## cubic Ca1 Ga4 Mn3 O12 in Im-3
r2SCAN+U results
total magnetic moment per atom: 0.55 μB per atom

## monoclinic K1 Rb3 Te6 U2 in C2/m
r2SCAN+rVV10 results
total magnetic moment per atom: 0.00 μB per atom

## orthorhombic Fe1 Mn1 Ru2 in Imm2
r²SCAN results
total magnetic moment per atom: 0.00 μB per atom

## cubic In2 O1 Sc6 in Fm-3m
r²SCAN results
total magnetic moment per atom: 0.42 μB per atom

## monoclinic Mn2 Ni1 S4 in C2/m
r²SCAN results
total magnetic moment per atom: 0.86 μB per atom

## triclinic Ag2 Br8 Rb1 V1 in P-1
r2SCAN+rVV10 results
total magnetic moment per atom: 0.00 μB per atom

## orthorhombic Co1 Fe14 Si1 in Cmmm
r²SCAN results
total magnetic moment per atom: 2.38 μB per atom

## rhombohedral Ca1 Cl6 Ni1 Rb2 in R-3m
r2SCAN+U+rVV10 results
total magnetic moment per atom: 0.00 μB per atom

## MnPdPtAl in F-43m
r²SCAN results
total magnetic moment per atom: 0.00 μB per atom

## monoclinic Au2 Pd4 Pt3 in C2/m
r²SCAN results
total magnetic moment per atom: 0.23 μB per atom

## monoclinic Fe1 O1 Se1 in P2$_1$/c
r²SCAN results
total magnetic moment per atom: 0.00 μB per atom

## hexagonal Al3 Mn1 Sc3 Sn2 in P-62m
r²SCAN results
total magnetic moment per atom: 0.00 μB per atom

## monoclinic Br8 Cs1 Tl2 W1 in P2/m
r2SCAN+U+rVV10 results
total magnetic moment per atom: 0.00 μB per atom

## TiPdAu6 in C2/m
r²SCAN results
total magnetic moment per atom: 0.06 μB per atom

## cubic Cr1 Ga1 Ru1 Ti1 in F-43m
r²SCAN results
total magnetic moment per atom: 0.75 μB per atom

## monoclinic Ca2 Na2 O6 Os1 in C2/m
r²SCAN results
total magnetic moment per atom: 0.00 μB per atom